First-principles data

Compound, Space group, Case, Method, Result
tetragonal ZnCdS₂, "P4̄m2, No. 115", -, DFT (r2SCAN), unit cell dimension a 3.957 angstrom; length of lattice vector c 5.708 angstrom
orthorhombic Ti₃ZrSi₈, "Amm2, No. 38", "germanium incorporated on the silicon sublattice (next to 2 Si, 4 Ti and 2 Zr), 1/24 substitution", DFT (r2SCAN), unit cell dimension a 7.179 angstrom; b lattice parameter 3.576 angstrom; length of lattice vector c 13.96 angstrom; mean distance between the dopant and its 8 nearest neighbours 2.653 angstrom; relative variation of the volume per atom 0.501 %